First-principles data

## hexagonal RaCdOSe in P63mc, no. 186
r2SCAN+rVV10 results
mean atoms-in-molecules (AIM) charge on Ra: 1.55 e
mean atoms-in-molecules (AIM) charge on Cd: 0.86 e
mean atoms-in-molecules (AIM) charge on O: -1.39 e
mean atoms-in-molecules (AIM) charge on Se: -1.02 e

## monoclinic CaMoO3 in C2/c, no. 15
r2SCAN+U results
mean atoms-in-molecules (AIM) charge on Ca: 1.61 e
mean atoms-in-molecules (AIM) charge on Mo: 2.32 e
mean atoms-in-molecules (AIM) charge on O: -1.31 e